When the reaction C2* → 2 C* on Ir(100) is calculated with rev-vdW-DF2, the breaking C–C bond length in the transition state is 2.08 angstrom, the abs(ν_imag) at the TS, rigid slab is 463 cm^-1, the net Bader charge on the adsorbate in the activated complex is -0.66 e and the zero-point energy correction to the forward activation energy is -0.05 eV. When CCCCC* → CCC* + C2* on the Al/Cu-terminated η2-CuAl(001) surface, indexed with b < c < a is calculated with rev-vdW-DF2 (remark: the barrier may be far too high, as the path may not begin at the reactant's lowest pose), the breaking C–C bond length in the transition state is 2.11 angstrom, the abs(ν_imag) at the TS, rigid slab is 299 cm^-1, the net Bader charge on the adsorbate in the activated complex is -3.94 e and the zero-point energy correction to the forward activation energy is -0.07 eV. When ring cleavage of surface-bound cyclo[CCHCHCHCHCH] to give the open-chain species CHCHCHCHCCH* on Cu(111) is calculated with rev-vdW-DF2, the breaking C–C bond length in the transition state is 2.22 angstrom, the abs(ν_imag) at the TS, rigid slab is 361 cm^-1, the net Bader charge on the adsorbate in the activated complex is -0.80 e and the zero-point energy correction to the forward activation energy is -0.17 eV.